Simulation summary

Crystal & Symmetry & Case & Method & Result \\
\hline
CoPt2 & Immm, no. 71 & double counting: fixed, bands: r2scan, kelvin: 600 & r2SCAN+DMFT at 600 K with a fixed double counting & relative resistivity variation (assumed scattering rate 1/τ → 0.1/τ) 35 %; paramagnetic DMFT electronic thermal conductivity at 600 K 46.6 W m-1 K-1 \\
Co2Pt & Cmcm, no. 63 & double counting: fixed, bands: r2scan, kelvin: 600 & r2SCAN+DMFT at 600 K with a fixed double counting & relative resistivity variation (assumed scattering rate 1/τ → 0.1/τ) 33 %; paramagnetic DMFT electronic thermal conductivity at 600 K 43.1 W m-1 K-1 \\
6H-BaRuO3 & P6_3/mmc, no. 194 & double counting: fixed, bands: r2scan, kelvin: 600 & r2SCAN+DMFT at 600 K with a fixed double counting & relative resistivity variation (assumed scattering rate 1/τ → 0.1/τ) 25 %; paramagnetic DMFT electronic thermal conductivity at 600 K 5.7 W m-1 K-1 \\
Sc2FeC2 & I4/mmm & double counting: fixed, bands: r2scan, kelvin: 600 & r2SCAN+DMFT at 600 K with a fixed double counting & relative resistivity variation (assumed scattering rate 1/τ → 0.1/τ) 62 % \\
Ho3MnNi4Sb4 & P-43m, no. 215 & double counting: fixed, bands: r2scan, kelvin: 600 & r2SCAN+DMFT at 600 K with a fixed double counting & relative resistivity variation (assumed scattering rate 1/τ → 0.1/τ) 31 %; thermoelectric power factor S²σ of the paramagnetic phase at 600 K from DMFT 0.0 μW/(cm K²); paramagnetic DMFT electronic thermal conductivity at 600 K 5.6 W m-1 K-1 \\
isoferroplatinum (FePt3) & - & double counting: fixed, bands: r2scan, kelvin: 600 & r2SCAN+DMFT at 600 K with a fixed double counting & relative resistivity variation (assumed scattering rate 1/τ → 0.1/τ) 51 % \\
Ca2NiN2 & I4/mmm, no. 139 & double counting: following, bands: r2scan, kelvin: 600 & r2SCAN+DMFT at 600 K & relative resistivity variation (assumed scattering rate 1/τ → 0.1/τ) 38 %; paramagnetic DMFT electronic thermal conductivity at 600 K 4.6 W m-1 K-1 \\
Mn8FeGe7N16 & P2 & - & r2SCAN+DMFT at 600 K with a fixed double counting & relative resistivity variation (assumed scattering rate 1/τ → 0.1/τ) 2 %; thermoelectric power factor S²σ of the paramagnetic phase at 600 K from DMFT 0.2 μW/(cm K²); paramagnetic DMFT electronic thermal conductivity at 600 K 0.6 W m-1 K-1 \\
Mg2Fe3Si3N8 & C2, no. 5 & double counting: fixed, bands: r2scan, kelvin: 600 & r2SCAN+DMFT at 600 K with a fixed double counting & relative resistivity variation (assumed scattering rate 1/τ → 0.1/τ) 19 %; thermoelectric power factor S²σ of the paramagnetic phase at 600 K from DMFT 0.0 μW/(cm K²); paramagnetic DMFT electronic thermal conductivity at 600 K 0.9 W m-1 K-1 \\
TiTa6MnFe8Sb8 & F-43m, no. 216 & double counting: fixed, bands: r2scan, kelvin: 600 & r2SCAN+DMFT at 600 K with a fixed double counting & relative resistivity variation (assumed scattering rate 1/τ → 0.1/τ) 70 % \\
Mn3Fe & Pmmm, no. 47 & - & r2SCAN+DMFT at 600 K with a fixed double counting & relative resistivity variation (assumed scattering rate 1/τ → 0.1/τ) 5 %; thermoelectric power factor S²σ of the paramagnetic phase at 600 K from DMFT 0.0 μW/(cm K²); paramagnetic DMFT electronic thermal conductivity at 600 K 14.0 W m-1 K-1 \\
Fe6GeTe6S2 & C222 & double counting: fixed, bands: r2scan, kelvin: 600 & r2SCAN+DMFT at 600 K with a fixed double counting & relative resistivity variation (assumed scattering rate 1/τ → 0.1/τ) 9 %; paramagnetic DMFT electronic thermal conductivity at 600 K 3.2 W m-1 K-1 \\